| formula | space group | system | method | result |
|---|---|---|---|---|
| GaN | F-43m | Si on N's site at the intrinsic stacking fault on (111), charge -1 | r²SCAN | d_min(Si–X) at the site nearest the fault plane, X = any neighboring atom 2.189 Å; Si nearest-neighbour distance far from the fault plane 2.188 Å |
| Rh | No. 225 | Rh-site Si impurity at the 60° dislocation (b = 1/2⟨110⟩), Burgers vector b = 1/2⟨110⟩, ξ = ⟨110⟩, glide on (111), linear defect density of 1 per 8.0 Å | PBEsol | d_NN(Si) in the bulk 2.64 Å; Löwdin atomic charge on Si (bulk) -0.22 e |
| Nb | Im-3m | Si on Nb's site at the 1/2⟨111⟩ screw dislocation, Burgers vector 1/2⟨111⟩, line along ⟨111⟩, one defect per 8.5 Å of line | PBEsol | Si nearest-neighbour distance at the dislocation core 2.68 Å; Löwdin Q(Si), core site -0.36 e; distance of the lowest-energy site from the dislocation core centre 3.3 Å; excess Voronoi cell volume at its preferred segregation site in the solute-free core 0.8 % |
| GaAs | No. 216 | Si_Ga substitutional defect at a 90° Shockley partial with Ga core, Burgers vector 1/6⟨112⟩, line along ⟨110⟩, glide plane (111), core structure: glide set, with the double-period reconstruction, one defect per 16.0 Å of line | r²SCAN | shortest interatomic distance to Si at the core in charge state +1 2.37 Å; net atomic charge of Si at the dislocation core from Löwdin population analysis, charge state +1 0.27 e; distance of the lowest-energy site from the dislocation core centre, charge state +1 1.0 Å; excess Voronoi cell volume in the defect-free core at its preferred segregation site (charge state +1) -0.3 % |
| NiAl | No. 221 | Si substituting for Ni at the (110) antiphase boundary, 1/2[1-11] translation, with the structure then moved off ideal parallel to the fault plane | r²SCAN | d_min(Si–X) at the site nearest the fault plane, X = any neighboring atom 2.359 Å; Bader charge of Si far from the fault -1.79 e; Si nearest-neighbour distance far from the fault plane 2.567 Å; ΔV_rel at a site remote from the fault plane 4.5 Å^3 |